Calculated properties

formula	space group	system	functional	remark	result
gas-phase reaction SiMe3(SiCl3) → SiMe3 + SiCl3	-	-	CCSD(T)//PBE0-D3(BJ)	-	bond dissociation enthalpy, ΔH_298 347.8 kJ/mol
the first intermediate in the aqueous cleavage of the Si-O bond of SiF2-O in the ring SiF2O(SiH2O)3 (a cluster model of SiO2) by F⁻	-	3 further explicit waters, etchant at 1 mol/L, associative path; at this point: adduct	B3LYP-D4/C-PCM	-	Si-O bond distance (bond to the leaving group) 1.670 Å
Si4O5N2 on (001)-oriented Si	-	Si dangling bond (backed by three Si, a model of the Pb1 centre) with added NH2 near the interface, d_int = 1.1 Å (in Si, from interface #2)	HISS	one site in one model; the site was built around H, so may be tight; a lower structure may be missing; not checked against measurements	NH2 binding energy (positive = bound) vs. the free radical, charge state 0 before and after 2.99 eV; binding energy (positive if bound) relative to a free NH2 radical (Fermi level at the VBM of Si) 2.77 eV; binding energy (positive if bound) relative to a free NH2 radical (Fermi level at mid-gap of Si) 2.99 eV; binding energy (positive if bound) relative to a free NH2 radical (Fermi level at the CBM of Si) 2.99 eV
solid Co(C15H27Si)(C6H10) (C15H27Si has SMILES Cc1c(C)c([Si](C)(C)C(C)(C)C)[c-](C)c1C, C6H10 has SMILES C=C(C)C(=C)C)	-	molecular crystal, SG P-1, 2 f.u./primitive cell, hypothetical packing modeled on the Rh analog	r2SCAN-D4//rev-vdW-DF2	the same calculation in rev-vdW-DF2 missed its lab check on differences between like compounds	electronic energy change on sublimation (no vibrational terms) 111.2 kJ/mol; sublimation enthalpy at 298 K from the static energy with a −2RT correction 106.2 kJ/mol; dispersion component (D4) of the static energy of sublimation 78.4 kJ/mol
gaseous CH3CH2SS	-	-	ωB97M-V//ωB97X-D3(BJ)	not checked against measurements	IE_ad 8.41 eV
tetragonal LaAl4	I4/mmm, No. 139	r²SCAN geometry	HSE06 + Boltzmann transport with a constant relaxation time	the same calculation in r2SCAN missed its lab check on Hall coefficients for a constant mean free path	ordinary RH at 295 K (H ∥ a, low-field limit, negative if electron-like) 3.12 ×10⁻¹⁰ m³/C; ordinary part of the weak-field Hall coefficient at 295 K for H//c (RH < 0 if electron-like) 5.90 ×10⁻¹⁰ m³/C; ordinary Hall coefficient R0 in the weak-field limit at 295 K, averaged over directions (negative for electron-like carriers) 4.05 ×10⁻¹⁰ m³/C
gas-phase dissociation CuH(dmap)⁻ → CuH + dmap⁻	-	dmap: 1-dimethylamino-2-propoxo	ωB97M-V//ωB97X-D3(BJ)	not checked against measurements	dissociation energy at 0 K 2.60 eV
the reaction Ta(NH2)(Cp)* → Ta(Cp)* + NH2* on N-terminated ε-TaN(10-11)	-	-	optB88-vdW//rev-vdW-DF2	this method puts whole depositions too far uphill	ΔEr (each adsorbed species calculated separately) -0.44 eV
monoclinic diarsenic triselenide	P21/c, No. 14	fluorine interstitial (F(i))	r2SCAN+rVV10 with HSE06 band edges	a lower state may be missing; such peaks were too low in GaN	emission peak energy for radiative electron capture in charge state 0 1.09 eV
amorphous InGaZnO4	-	O atom (bonded to 2 In and 1 Ga; 3.27 Å from the defect) at an O vacancy (charge 0; the missing O was bonded to 1 In, 1 Ga and 2 Zn; nearest metals Ga at 1.5 Å, Zn at 1.7 Å, In at 2.3 Å, Zn at 2.6 Å and Zn at 3.3 Å)	HSE06 on r2SCAN geometries	such values missed their lab check; a learned potential made the glass	NQCC C_Q for ¹⁷O 4.69 MHz
CCCHCHCCC on the (0001) surface of ruthenium	-	-	rev-vdW-DF2	-	net adsorbate charge (Bader partitioning of the electron density) -1.54 e; change in work function due to adsorption of one adsorbate per 1.02 nm² -0.48 eV; highest harmonic vibrational frequency of the adsorbate 3046 cm^-1
second intermediate in the aqueous cleavage of the Si-Si bond of SiH(GeH3)2-SiH3 (a cluster model of SiGe) by F⁻	-	3 further explicit waters, etchant at 1 mol/L, associative path; at this point: with the bond broken and a new group on the center	ωB97M-V/SMD//B3LYP-D4	-	IAO-derived charge of the silicon center 0.80 e; q_IAO(leaving Si) -0.30 e; Wiberg bond index of the newly formed Si–F bond 0.53
clean (110) surface of molybdenum	-	reaction benzotriazole → C6H5N3* (with its ring open), 1.12 nm² supercell	RPBE//r2SCAN+rVV10	not checked against measurements	reaction energy with the products still adsorbed, referenced to the separated reactants -2.21 eV
Si(001)-(2×1):H surface (termination intact outside the sites involved)	-	band of the antisymmetric Si-H stretch of SiH3 bonded to Ge (2 modes per cell) at the reacting site after the step SiH3CH3(g) → SiH3* + CH3* (at neighbouring atoms of two dimers in one row (bare Ge and bare Ge)), cell area 2.4 nm²	r2SCAN+rVV10	the product may have lower forms	average length of the bonds undergoing the stretching vibration 1.485 Å; Cartesian IFC between the bonded atoms in the bond direction 16.7 eV/Å²
gaseous As(SH)3	-	name: tris(sulfanyl)arsine	binary-encounter-Bethe (BEB) theory on Hartree-Fock orbitals with an ωB97M-V threshold	not checked against measurements	electron-impact ionisation rate coefficient for Maxwellian electrons at kT = 2 eV 6.4e-16 m³/s; electron-impact ionisation rate coefficient for Maxwellian electrons at kT = 3 eV 4.7e-15 m³/s; electron-impact ionisation rate coefficient for Maxwellian electrons at kT = 5 eV 2.7e-14 m³/s; electron-impact ionisation rate coefficient for Maxwellian electrons at kT = 10 eV 1.3e-13 m³/s
single O2 molecule in an interstitial position in amorphous 1:3 In-Zn oxide	-	cavity-adjacent position occupied in the 0 charge state by spin-triplet O2, with a 2.27 Å Zn–O bond and the second O uncoordinated by metal	DD-PBE0	a learned potential made the glass; not checked against measurements, and a related check on crystals missed; one site in one model	charge-state transition level (−1/0) under the CBM 1.27 eV
tetragonal hafnium(II) hydride	-	-	RPBE//rev-vdW-DF2	not checked against measurements	heat of formation at 298 K from solid hafnium and H2 gas at 1 bar, with harmonic phonons -0.342 eV per atom
free-standing 2H-MoS2 monolayer with Ba at the Mo site	-	-	DFT-HSE06	the same atoms are lower as another defect; such sites, shapes and spins missed their lab check	M_tot (spin only, q = +1) 1 μ_B; Ba–S bond length to the nearest neighbor (q = +1) 2.72 Å; q_Bader(Ba), charge state +1 1.33 e; Ba–S bond length to the nearest neighbor (q = 0) 2.72 Å; q_Bader(Ba), charge state 0 1.29 e; Ba–S bond length to the nearest neighbor (q = -1) 2.73 Å
amorphous Si3N4 with 4.3 NH2 and 4.3 NH per nm²	-	RuO4 adsorbed on a full inhibitor layer of 2,2,6,6-tetramethyl-3,5-heptanedione (enol) (bound by Hthd + NH2* → C11H19O2* + NH3; 1.7 per nm²), 1.16 nm² cell	transition-state theory on HSE06-D3(BJ)//r2SCAN+rVV10	not checked against measurements; its electronic state is in doubt; one patch of a glass that a learned potential made; the slab has a lower form; with estimated vibrations	activation energy of non-dissociative desorption at 250 °C (Arrhenius) 0.27 eV; log10(k_des/s⁻¹) for molecular desorption at 150 °C 12.2; log10(k_des/s⁻¹) for molecular desorption at 250 °C 12.8
a Si dangling bond (backed by three N) with added S near the interface of SiO2 on Si3N4	-	2.0 Å into the amorphous Si3N4 from interface 1	DFT-r2SCAN	one site in one model; shallow levels aren't counted; a lower structure may be missing; the passivant also bonds to other atoms	stable charge state at the a-Si3N4 VBM 1 e; charge state of lowest formation energy at the conduction band minimum of amorphous Si3N4 -1 e
amorphous SiOCN with 11% H (modelled as Si40O40N18C10H14)	-	reaction Si-O + H2 → Si-H + H-O of one molecule with one Si-O bond, at one 1.67 Å bond picked for a low transition state, with the attacked Si bonded to 3 O and 1 C, and the leaving O to 2 Si at an angle of 158° to the bond	r2SCAN+rVV10	barely checked against measurements; the glass is a bond-switching model; other bonds change too; probably about 0.2 eV too low, to judge by coupled cluster on molecules; the highest of 2 saddles	ΔE‡ (relative to the separated gas molecule and glass) 1.81 eV; ETS − E(lowest state of the molecule beside the bond) 1.93 eV
OH-terminated α-Al2O3(0001) with a bridging-OH coverage of 15.3 per nm²	-	reaction O-AlMe2* + O3 → O-AlMe(OOOMe)* (oxidant's insertion; following O-H* + AlMe3 → O-AlMe2* + CH4; the grafted Al is bonded to one O and one OH of the surface), 1.37 nm² surface cell	r2SCAN+rVV10	not checked against measurements	reaction energy with the separated reactants as the zero of energy, to the product -3.55 eV; reaction energy relative to the separated reactants, product at the best site found -3.84 eV
methyl-capped low-cristobalite SiO2(101) with 2.4 trimethylsiloxyl groups and 2.4 OH per nm²	-	etch step (*O)Si(CH3)3 + HBr(g) → (*O)SiBr(CH3)2 + CH4(g) (HBr replacing CH3), 1.63 nm² surface cell	r2SCAN+rVV10	-	Si-Br separation at the saddle point (bond formed in the reaction) 2.95 Å; C-H separation at the saddle point (bond formed in the reaction) 1.19 Å; interatomic Br-H distance in the activated complex (bond cleaved by the reaction) 2.06 Å; interatomic Si-C distance in the activated complex (bond cleaved by the reaction) 2.20 Å; ω_imag at the TS, lower bound on its absolute value 142 cm^-1
free-electron attachment to gas-phase Ta(NH2) producing the atomic tantalum anion and neutral NH2	-	-	PBE0-D3(BJ)//ωB97X-D3(BJ)	not checked against measurements; an atom's spin-orbit lowering may be too small	reaction threshold energy from thermochemistry at 0 K 3.84 eV